Simulation summary

Q: What does r²SCAN give for the (11-20) surface of CdGeTeO6 [P312] (10.1 Å film)?
A: The electron affinity is 6.2 eV.